Relaxed structures from a DFT study of these cases:
- an O vacancy with added H near the interface of amorphous HfO2 on amorphous In3GaZn2O8
- an O vacancy near the interface of amorphous HfO2 on amorphous In3GaZn2O8

They can include metastable forms and reference structures, such as a clean host or a free molecule. Learned potentials proposed many of the starting structures, and made any amorphous part.

A periodic cell (Ga10Hf40In30O159Zn20, charge +2), relaxed in r2SCAN:
259
Lattice="11 0 0 0 11 0 0 0 26.6804" pbc="T T T"
O 4.386 5.724 0.341
In 1.735 9.23 0.266
O 5.083 10.972 0.51
Ga 0.849 4.057 0.728
O 3.485 8.246 0.739
In 9.635 1.805 0.923
O 10.513 5.363 0.893
Zn 5.065 1.836 1.073
O 0.42 7.755 1.132
O 7.009 5.274 1.422
Zn 6.917 7.366 1.431
O 7.419 9.638 1.494
O 8.866 7.321 1.624
In 9.634 9.369 1.777
O 0.607 2.592 1.912
O 1.961 5.042 1.949
O 0.721 10.18 1.912
In 1.892 0.924 1.988
In 4.866 9.492 1.971
In 3.658 6.497 2.102
Zn 7.221 0.38 2.315
In 8.893 5.217 2.307
O 9.254 0.381 2.442
O 3.583 2.123 2.443
Zn 5.899 4.101 2.43
Ga 0.745 6.423 2.407
O 6.428 2.251 2.462
O 9.167 3.162 2.735
O 5.386 7.592 2.765
O 3.132 10.383 2.973
Zn 3.02 3.783 3.256
O 2.116 7.294 3.345
O 4.592 5.01 3.477
O 10.521 5.848 3.645
O 5.764 10.68 3.578
In 1.553 9.214 3.731
Zn 4.228 0.839 3.871
Zn 7.748 2.439 3.887
O 10.293 9.07 3.894
In 0.006 3.354 3.958
O 7.909 5.59 4.218
O 0.726 1.238 4.264
In 9.956 0.121 4.46
In 5.764 6.576 4.641
In 9.235 7.341 4.574
O 1.847 3.96 4.749
O 7.997 0.662 4.832
O 7.294 8.07 4.856
In 6.633 9.899 5.333
O 3.519 1.282 5.567
O 6.998 3.078 5.582
O 9.772 3.593 5.625
Ga 8.059 4.609 5.817
O 3.842 6.97 5.756
O 1.86 9.382 5.838
In 2.595 5.305 6.131
In 1.547 0.962 6.228
O 6.311 5.483 6.31
O 10.575 0.035 6.506
O 10.021 7.729 6.456
O 4.806 9.691 6.521
Ga 3.356 8.513 6.632
In 7.646 1.416 6.781
Zn 5.417 3.578 6.77
Zn 0.177 9.175 6.902
Ga 4.313 0.427 7.002
O 7.544 10.353 7.168
O 3.718 4.184 7.435
O 1.014 5.541 7.437
O 5.649 1.552 7.472
O 8.807 5.145 7.508
In 10.674 3.921 7.558
O 0.795 2.156 7.88
Ga 9.245 6.926 7.868
O 2.784 0.272 7.998
O 8.938 2.252 8.107
Zn 6.324 6.064 8.11
O 2.905 8.133 8.424
O 7.615 7.481 8.452
In 10.223 0.618 8.611
O 6.206 3.963 8.595
O 0.308 9.765 8.803
Zn 1.433 6.718 8.952
In 7.149 9.425 8.987
Zn 2.168 2.006 9.236
O 10.441 7.061 9.294
In 8.104 3.837 9.366
Zn 5.776 1.822 9.456
In 4.197 4.466 9.494
In 2.287 9.879 9.594
O 10.174 4.3 9.723
O 5.409 6.17 9.803
O 8.967 10.103 9.811
O 3.991 2.425 9.853
O 6.276 0.032 10.046
O 2.706 5.907 10.241
Ga 10.371 8.857 10.332
In 4.069 7.56 10.54
O 10.055 1.359 10.588
O 1.958 0.618 10.683
O 7.257 2.458 10.664
O 6.118 8.595 10.723
Ga 9.796 5.99 10.783
O 1.197 8.28 10.836
O 1.683 3.186 11.002
O 8.082 5.239 10.991
O 3.711 9.506 11.13
In 8.168 0.62 11.25
O 9.107 7.707 11.345
In 6.971 6.87 11.443
In 10.674 3.158 11.464
Ga 5.419 10.241 11.58
Zn 0.495 0.452 11.873
In 3.38 1.927 11.867
In 2.066 4.958 12.04
O 4.01 4.073 12.098
O 10.826 5.277 12.177
O 10.587 9.809 12.233
O 5.302 1.124 12.333
Zn 6.638 3.011 12.373
O 4.989 6.85 12.51
O 7.447 10.203 12.661
In 1.148 8.43 12.909
O 10.763 1.785 13.069
O 7.799 1.712 13.238
In 8.961 8.804 13.184
Ga 4.788 5.202 13.293
O 2.435 0.986 13.491
O 2.12 6.558 13.476
O 5.049 9.944 13.566
O 6.32 4.287 13.718
O 7.426 7.445 13.687
O 1.256 3.961 13.92
Zn 5.633 8.148 13.888
O 10.519 7.578 13.977
Hf 6.386 0.481 14.172
Hf 0.145 5.649 14.321
Zn 3.31 10.464 14.317
Zn 9.353 1.31 14.366
Hf 1.13 2.027 14.706
O 2.164 8.833 14.736
O 5.092 1.928 15.073
O 4.183 5.31 15.055
O 9.414 5.29 15.237
O 8.165 0.11 15.308
Zn 7.911 6.573 15.323
O 0.513 0.116 15.422
Hf 3.037 7.023 15.426
O 10.317 2.557 15.531
O 4.831 8.005 15.637
Hf 5.706 3.843 15.707
O 1.295 6.033 15.981
O 2.42 2.428 16.213
O 7.416 2.646 16.228
O 5.899 10.798 16.188
O 3.111 10.731 16.292
O 6.856 5.325 16.422
Hf 9.105 3.748 16.548
Hf 1.298 9.854 16.621
Hf 4.347 1.195 16.87
O 7.649 7.874 16.898
Hf 7.788 0.76 17.201
Hf 5.808 8.927 17.159
O 10.788 8.189 17.341
O 4.682 3.378 17.351
O 2.588 7.783 17.374
O 0.108 4.172 17.577
O 9.506 10.642 17.658
Hf 1.974 3.319 17.913
Hf 0.871 6.551 17.924
O 9.206 2.092 18.164
O 8.678 4.754 18.212
O 5.966 1.24 18.318
Hf 9.038 8.741 18.289
Hf 7.031 6.019 18.355
O 5.351 7.386 18.421
O 4.52 9.886 18.499
O 7.238 9.96 18.454
O 1.271 10.692 18.47
O 3.336 1.872 18.67
O 2.248 5.129 18.814
O 0.84 2.148 19.097
Hf 10.46 0.551 19.224
Hf 10.08 3.685 19.441
O 6 4.782 19.371
Hf 3.668 8.145 19.417
Hf 5.234 2.969 19.451
O 8.328 7.182 19.471
O 10.717 5.875 19.567
O 1.525 7.66 19.727
O 10.045 9.406 19.948
Hf 5.925 10.713 20.005
Hf 2.491 0.656 20.091
O 6.822 2.393 20.502
O 4.513 1.013 20.712
O 9.808 1.939 20.679
O 8.725 4.494 20.724
O 3.648 6.58 20.718
O 2.708 9.688 20.718
Hf 1.555 5.717 20.753
O 5.091 9.041 20.895
O 0.609 0.162 20.996
O 0.496 3.957 21.056
O 4.287 3.672 21.151
Hf 9.301 6.342 21.153
Hf 0.695 9.056 21.202
O 7.379 10.627 21.326
O 2.284 1.894 21.715
O 0.132 6.954 21.907
Hf 7.504 3.444 21.976
Hf 0.29 2.098 22.097
O 8.028 7.601 22.086
Hf 4.44 5.464 22.254
O 6.446 5.173 22.388
O 2.289 5.602 22.61
Hf 3.92 9.107 22.596
Hf 4.152 2.122 22.651
Hf 8.209 9.514 22.657
O 1.976 8.546 22.82
O 10.227 9.378 22.779
O 4.213 0.002 23.106
O 8.898 5.372 23.083
O 6.203 2.325 23.236
O 8.93 2.588 23.251
O 4.83 7.353 23.287
O 4.064 4.016 23.644
O 0.602 0.642 23.718
O 0.458 3.221 23.811
Hf 7.282 6.574 23.812
Hf 1.371 6.866 23.87
O 8.63 10.905 24.234
O 7.287 8.634 24.269
O 3.213 1.792 24.543
Hf 9.75 4.181 24.529
Hf 7.538 1.679 24.666
Hf 10.508 10.224 24.693
O 6.143 0.167 24.917
O 10.948 5.885 24.915
O 3.75 9.172 24.86
O 5.772 5.767 24.992
O 2.818 6.294 25.094
O 0.591 8.48 25.245
Hf 4.138 0.091 25.258
Hf 1.195 1.863 25.264
O 8.063 3.489 25.466
O 8.412 6.252 25.506
Hf 3.878 4.301 25.612
Hf 4.515 7.363 25.598
Hf 7.285 9.878 26.09
O 10.864 0.53 26.199
O 10.618 3.094 26.19
O 9.294 9.127 26.226
O 2.19 3.474 26.28
Zn 6.778 4.656 26.296
O 5.302 3.123 26.358
Hf 10.043 7.083 26.359
O 2.404 0.289 26.519
O 7.946 0.936 26.618
O 6.06 8.266 26.571

A periodic cell (Ga10Hf40In30O159Zn20), relaxed in r2SCAN:
259
Lattice="11 0 0 0 11 0 0 0 26.6804" pbc="T T T"
O 4.388 5.744 0.328
In 1.744 9.255 0.281
O 5.088 10.989 0.517
Ga 0.85 4.073 0.734
O 3.501 8.268 0.729
In 9.633 1.825 0.943
O 10.515 5.381 0.883
Zn 5.075 1.85 1.113
O 0.43 7.771 1.118
O 7.017 5.29 1.41
Zn 6.918 7.382 1.429
O 7.432 9.671 1.491
O 8.87 7.346 1.577
In 9.64 9.395 1.789
O 0.605 2.606 1.907
O 0.726 10.196 1.919
O 1.961 5.053 1.952
In 4.861 9.519 1.993
In 1.884 0.944 2.052
In 3.669 6.505 2.097
In 8.899 5.254 2.311
Zn 7.233 0.381 2.39
Ga 0.756 6.448 2.402
O 9.259 0.407 2.471
O 3.592 2.13 2.473
O 6.469 2.27 2.464
Zn 5.943 4.116 2.469
O 9.172 3.194 2.723
O 5.393 7.612 2.747
O 3.128 10.391 2.994
Zn 3.044 3.797 3.296
O 2.133 7.324 3.307
O 4.603 5.029 3.454
O 10.519 5.906 3.637
O 5.766 10.697 3.594
In 1.548 9.222 3.769
Zn 4.219 0.832 3.935
Zn 7.787 2.454 3.919
O 10.285 9.095 3.882
In 0.007 3.386 3.971
O 7.891 5.638 4.188
O 0.724 1.272 4.267
In 9.958 0.138 4.514
In 9.227 7.375 4.606
In 5.749 6.621 4.653
O 1.849 3.994 4.763
O 7.282 8.123 4.838
O 7.999 0.687 4.886
In 6.639 9.941 5.392
O 3.504 1.318 5.596
O 6.999 3.109 5.575
O 9.767 3.669 5.599
O 3.836 6.979 5.723
Ga 8.043 4.66 5.805
O 1.839 9.262 5.845
In 2.57 5.34 6.182
In 1.524 1.145 6.282
O 6.286 5.503 6.29
O 4.77 9.729 6.444
O 10.61 0.084 6.528
O 9.939 7.888 6.468
Ga 3.375 8.507 6.637
Zn 5.428 3.594 6.778
In 7.572 1.483 6.863
Zn 0.217 9.223 6.954
Ga 4.257 0.419 7.074
O 7.487 10.432 7.249
O 3.753 4.235 7.42
O 8.774 5.292 7.42
O 5.565 1.616 7.483
O 0.995 5.615 7.468
In 10.583 4.022 7.611
Ga 9.11 7.064 7.844
O 2.651 0.24 7.923
O 0.788 2.284 7.921
O 9.019 2.345 8.003
Zn 6.417 6.039 8.126
O 7.48 7.622 8.442
O 2.98 8.127 8.44
In 10.13 0.627 8.621
O 6.298 4.055 8.612
O 0.275 9.806 8.855
Zn 1.368 6.744 9.031
In 6.912 9.54 9.063
O 10.294 7.078 9.25
Zn 1.974 2.091 9.419
In 4.303 4.457 9.45
In 2.351 9.857 9.549
Zn 5.492 1.472 9.552
In 8.056 3.563 9.56
O 5.058 10.554 9.552
O 10.063 4.314 9.74
O 5.448 6.229 9.838
O 8.827 10.101 9.838
O 3.877 2.49 9.86
O 7.28 1.73 10.11
O 2.731 5.769 10.185
Ga 10.317 8.814 10.27
O 10.191 1.323 10.596
In 3.991 7.45 10.583
O 1.179 8.064 10.632
O 2.133 0.543 10.718
Ga 9.751 5.92 10.752
O 6.101 8.718 10.934
O 1.482 3.046 11.204
O 7.976 5.111 11.166
O 9.023 7.628 11.323
In 8.377 0.619 11.447
In 6.949 6.894 11.432
O 3.365 9.191 11.5
Ga 5.013 10.155 11.523
Zn 0.577 0.4 11.783
In 10.43 3.135 11.814
In 3.434 1.947 11.91
In 2.029 4.894 11.979
O 10.714 9.671 12.05
O 5.267 0.902 12.103
O 10.962 5.583 12.139
O 3.966 4.032 12.177
O 5.018 6.794 12.541
In 1.355 8.377 12.718
Zn 7.971 3.695 12.779
O 7.75 10.242 12.873
O 7.68 1.823 13.147
O 10.791 1.398 13.21
In 9.088 8.708 13.157
Ga 4.897 5.118 13.272
O 2.2 6.506 13.458
O 2.574 1.018 13.582
O 5.121 9.935 13.594
O 7.484 7.428 13.704
O 6.497 4.406 13.827
O 1.138 3.928 13.902
Zn 5.701 8.146 13.872
O 10.672 7.684 14.023
Hf 6.447 0.531 14.068
Hf 0.16 5.739 14.254
Zn 3.373 10.415 14.326
Zn 9.756 0.721 14.703
Hf 1.181 2.054 14.658
O 2.248 8.796 14.692
O 4.214 5.252 15.031
O 5.148 1.956 15.055
O 9.435 5.267 15.186
Zn 7.877 6.532 15.324
O 8.117 0.19 15.375
Hf 3.088 6.984 15.367
O 0.5 10.997 15.464
O 10.389 2.428 15.607
O 4.876 7.971 15.641
Hf 5.743 3.866 15.721
O 1.327 6.034 15.952
O 2.45 2.399 16.213
O 5.896 10.819 16.216
O 7.453 2.72 16.302
O 3.138 10.721 16.308
Hf 9.218 3.716 16.513
O 6.786 5.412 16.471
Hf 1.388 9.768 16.638
Hf 4.369 1.207 16.834
O 7.674 7.908 16.909
Hf 5.829 8.941 17.14
Hf 7.761 0.815 17.244
O 4.674 3.393 17.364
O 2.598 7.794 17.357
O 10.806 8.18 17.36
O 0.157 4.185 17.571
O 9.489 10.67 17.669
Hf 2.026 3.312 17.901
Hf 0.9 6.537 17.896
O 9.241 2.112 18.194
O 8.719 4.768 18.159
O 5.96 1.258 18.334
Hf 9.049 8.76 18.281
Hf 7.06 6.024 18.373
O 5.379 7.404 18.44
O 4.528 9.883 18.518
O 7.24 9.974 18.484
O 1.292 10.665 18.476
O 3.357 1.866 18.671
O 2.279 5.133 18.81
O 0.873 2.151 19.088
Hf 10.487 0.561 19.213
Hf 10.101 3.698 19.428
O 6.024 4.784 19.385
Hf 3.697 8.146 19.411
Hf 5.241 2.977 19.452
O 8.367 7.2 19.477
O 10.745 5.875 19.561
O 1.549 7.663 19.723
O 10.06 9.427 19.951
Hf 5.931 10.708 20.008
Hf 2.51 0.657 20.085
O 6.838 2.407 20.505
O 4.528 1.023 20.72
O 9.836 1.949 20.682
O 8.73 4.509 20.695
Hf 1.578 5.726 20.74
O 3.668 6.58 20.72
O 2.73 9.693 20.727
O 5.109 9.04 20.912
O 0.631 0.171 20.997
O 0.515 3.967 21.056
Hf 9.327 6.349 21.144
O 4.295 3.683 21.155
Hf 0.714 9.066 21.188
O 7.379 10.639 21.342
O 2.302 1.903 21.713
O 0.15 6.966 21.9
Hf 7.523 3.462 21.97
Hf 0.311 2.111 22.096
O 8.053 7.606 22.085
Hf 4.45 5.476 22.26
O 6.457 5.186 22.387
O 2.299 5.612 22.607
Hf 3.93 9.124 22.602
Hf 4.164 2.132 22.652
Hf 8.23 9.52 22.652
O 1.988 8.56 22.821
O 10.25 9.387 22.777
O 4.222 0.019 23.113
O 8.909 5.368 23.065
O 6.216 2.342 23.23
O 8.944 2.599 23.245
O 4.839 7.366 23.29
O 4.075 4.027 23.649
O 0.619 0.657 23.723
O 0.465 3.233 23.813
Hf 7.297 6.584 23.809
Hf 1.381 6.881 23.865
O 8.646 10.917 24.218
O 7.303 8.647 24.259
O 3.221 1.809 24.548
Hf 9.759 4.197 24.531
Hf 7.556 1.689 24.655
Hf 10.523 10.236 24.692
O 6.154 0.184 24.919
O 10.959 5.9 24.907
O 3.768 9.191 24.858
O 5.786 5.78 24.99
O 2.829 6.311 25.084
O 0.606 8.498 25.244
Hf 4.146 0.11 25.271
Hf 1.2 1.872 25.278
O 8.058 3.508 25.447
O 8.435 6.259 25.482
Hf 3.88 4.313 25.615
Hf 4.527 7.38 25.598
Hf 7.298 9.901 26.094
O 10.869 0.541 26.2
O 10.615 3.104 26.189
O 9.304 9.149 26.216
O 2.186 3.499 26.274
Zn 6.769 4.651 26.3
O 5.291 3.13 26.373
Hf 10.051 7.107 26.356
O 2.411 0.309 26.523
O 7.972 0.955 26.596
O 6.081 8.28 26.556

A periodic cell (Ga10Hf40In30O159Zn20, charge +1, net moment 1 μB), relaxed in r2SCAN:
259
Lattice="11 0 0 0 11 0 0 0 26.6804" pbc="T T T"
O 4.391 5.732 0.332
In 1.746 9.244 0.28
O 5.096 10.974 0.508
Ga 0.853 4.062 0.734
O 3.502 8.257 0.732
In 9.641 1.81 0.932
O 10.514 5.365 0.879
Zn 5.076 1.835 1.1
O 0.438 7.752 1.124
O 7.015 5.277 1.417
Zn 6.922 7.371 1.431
O 7.426 9.655 1.496
O 8.874 7.329 1.594
In 9.648 9.371 1.785
O 0.611 2.592 1.903
O 0.735 10.179 1.922
In 1.895 0.931 2.035
O 1.967 5.045 1.953
In 4.868 9.508 1.989
In 3.671 6.499 2.1
In 8.901 5.23 2.306
Zn 7.241 0.365 2.393
O 9.271 0.383 2.445
Ga 0.761 6.434 2.413
O 3.599 2.123 2.479
O 6.46 2.252 2.455
Zn 5.925 4.101 2.455
O 9.182 3.174 2.73
O 5.396 7.601 2.754
O 3.139 10.386 2.999
Zn 3.035 3.792 3.287
O 2.136 7.303 3.34
O 4.603 5.02 3.471
O 10.526 5.863 3.64
O 5.765 10.677 3.605
In 1.565 9.213 3.771
Zn 4.229 0.836 3.928
Zn 7.773 2.458 3.89
O 10.3 9.066 3.898
In 0.014 3.369 3.97
O 7.904 5.599 4.209
O 0.744 1.255 4.271
In 9.975 0.122 4.472
In 5.756 6.592 4.646
In 9.233 7.348 4.588
O 8.008 0.667 4.826
O 1.85 3.984 4.771
O 7.29 8.078 4.866
In 6.636 9.902 5.374
O 3.547 1.261 5.634
O 6.996 3.093 5.57
O 9.775 3.643 5.631
Ga 8.05 4.629 5.821
O 3.853 6.982 5.774
O 1.862 9.337 5.88
In 2.576 5.339 6.162
In 1.559 0.998 6.252
O 6.308 5.494 6.31
O 10.601 0.031 6.515
O 9.976 7.748 6.484
O 4.823 9.692 6.573
Ga 3.375 8.513 6.675
In 7.623 1.431 6.77
Zn 5.411 3.576 6.768
Zn 0.175 9.165 6.92
Ga 4.325 0.413 7.112
O 7.56 10.379 7.205
O 3.723 4.205 7.429
O 5.648 1.602 7.496
O 8.773 5.159 7.532
O 1.016 5.576 7.5
In 10.673 3.955 7.566
O 0.786 2.181 7.906
Ga 9.148 6.96 7.876
O 2.735 0.251 8.02
O 8.949 2.265 8.073
Zn 6.301 6.074 8.113
O 7.529 7.532 8.492
O 2.949 8.129 8.483
In 10.18 0.612 8.59
O 6.206 4.021 8.604
O 0.233 9.754 8.854
Zn 1.378 6.737 9.049
In 6.977 9.476 9.011
Zn 2.166 1.979 9.258
In 8.08 3.771 9.342
O 10.318 7.025 9.309
Zn 5.721 1.699 9.52
In 4.214 4.467 9.472
In 2.264 9.835 9.608
O 5.49 10.788 9.709
O 10.11 4.285 9.767
O 3.98 2.456 9.861
O 5.444 6.181 9.863
O 8.816 10.134 9.864
O 2.718 5.847 10.252
Ga 10.291 8.82 10.319
O 10.133 1.337 10.578
O 7.26 2.297 10.614
In 4.046 7.501 10.587
O 2.048 0.576 10.71
O 1.118 8.113 10.739
Ga 9.742 5.928 10.816
O 6.079 8.643 10.88
O 1.688 3.147 11.027
O 8.004 5.067 11.178
In 8.317 0.624 11.389
O 9.031 7.634 11.363
O 3.453 9.309 11.392
In 10.698 3.137 11.487
In 6.949 6.855 11.475
Ga 5.148 10.209 11.525
Zn 0.563 0.419 11.869
In 3.443 1.94 11.883
In 2.085 4.92 12.052
O 10.639 9.751 12.132
O 5.311 0.973 12.236
O 4.014 4.039 12.158
O 10.816 5.252 12.194
Zn 7.147 3.391 12.295
O 4.991 6.817 12.558
In 1.276 8.406 12.803
O 7.642 10.253 12.798
O 10.772 1.719 13.072
O 7.821 1.834 13.227
In 9.037 8.758 13.204
Ga 4.809 5.168 13.322
O 2.481 0.991 13.502
O 2.154 6.528 13.472
O 5.091 9.932 13.597
O 7.456 7.445 13.708
O 6.392 4.349 13.753
O 1.257 3.942 13.919
O 10.619 7.586 13.935
Zn 5.666 8.145 13.892
Hf 6.403 0.498 14.123
Hf 0.174 5.656 14.319
Zn 3.34 10.443 14.314
Zn 9.362 1.333 14.385
Hf 1.155 2.01 14.705
O 2.196 8.821 14.711
O 5.124 1.946 15.051
O 4.195 5.291 15.081
O 9.438 5.316 15.242
O 8.156 0.196 15.33
Zn 7.906 6.573 15.339
O 0.531 0.111 15.428
Hf 3.063 7.022 15.419
O 10.345 2.577 15.526
O 4.855 7.991 15.65
Hf 5.738 3.854 15.714
O 1.321 6.031 15.984
O 2.44 2.426 16.21
O 5.906 10.81 16.175
O 7.439 2.693 16.264
O 3.131 10.734 16.29
O 6.851 5.358 16.447
Hf 9.145 3.77 16.555
Hf 1.331 9.846 16.617
Hf 4.368 1.205 16.852
O 7.666 7.898 16.904
Hf 7.795 0.793 17.215
Hf 5.823 8.945 17.153
O 4.695 3.383 17.35
O 10.8 8.196 17.339
O 2.598 7.801 17.366
O 0.132 4.182 17.579
O 9.511 10.662 17.662
Hf 2.003 3.328 17.908
Hf 0.889 6.562 17.922
O 9.235 2.113 18.166
O 8.705 4.781 18.211
O 5.973 1.251 18.315
Hf 9.051 8.758 18.29
Hf 7.046 6.037 18.369
O 5.371 7.405 18.431
O 4.533 9.898 18.5
O 7.248 9.976 18.46
O 1.288 10.695 18.463
O 3.354 1.876 18.663
O 2.27 5.139 18.811
O 0.866 2.159 19.093
Hf 10.482 0.563 19.219
Hf 10.104 3.698 19.445
O 6.015 4.791 19.372
Hf 3.688 8.158 19.421
Hf 5.247 2.977 19.451
O 8.351 7.201 19.477
O 10.739 5.884 19.567
O 1.545 7.67 19.724
O 10.064 9.423 19.945
Hf 5.938 10.721 20.006
Hf 2.509 0.667 20.089
O 6.841 2.405 20.495
O 4.53 1.027 20.71
O 9.831 1.95 20.676
O 8.739 4.504 20.716
O 3.666 6.589 20.718
O 2.725 9.7 20.717
Hf 1.576 5.728 20.751
O 5.106 9.051 20.897
O 0.628 0.172 20.992
O 4.3 3.683 21.15
O 0.516 3.968 21.056
Hf 9.321 6.35 21.157
Hf 0.713 9.069 21.201
O 7.391 10.636 21.326
O 2.299 1.904 21.713
O 0.151 6.965 21.903
Hf 7.52 3.455 21.975
Hf 0.306 2.106 22.104
O 8.046 7.608 22.084
Hf 4.455 5.476 22.26
O 6.46 5.182 22.385
O 2.304 5.613 22.608
Hf 3.936 9.119 22.603
Hf 4.166 2.132 22.654
Hf 8.228 9.521 22.654
O 1.994 8.557 22.817
O 10.248 9.383 22.774
O 4.224 0.016 23.105
O 8.912 5.377 23.073
O 6.217 2.333 23.225
O 8.95 2.597 23.241
O 4.85 7.363 23.283
O 4.078 4.024 23.644
O 0.617 0.652 23.719
O 0.472 3.231 23.811
Hf 7.295 6.584 23.815
Hf 1.384 6.879 23.873
O 8.651 10.916 24.214
O 7.306 8.646 24.261
O 3.226 1.804 24.544
Hf 9.762 4.191 24.532
Hf 7.557 1.681 24.657
Hf 10.523 10.23 24.696
O 6.157 0.176 24.912
O 10.962 5.894 24.908
O 3.775 9.183 24.852
O 5.785 5.772 24.99
O 2.833 6.305 25.085
O 0.608 8.49 25.243
Hf 4.151 0.103 25.265
Hf 1.206 1.866 25.275
O 8.06 3.503 25.443
O 8.432 6.255 25.491
Hf 3.885 4.305 25.615
Hf 4.53 7.372 25.603
Hf 7.296 9.894 26.099
O 10.879 0.53 26.198
O 10.62 3.093 26.183
O 9.304 9.138 26.218
O 2.19 3.491 26.273
Zn 6.775 4.647 26.301
O 5.296 3.12 26.367
Hf 10.053 7.093 26.359
O 2.418 0.301 26.52
O 7.973 0.945 26.592
O 6.085 8.266 26.556
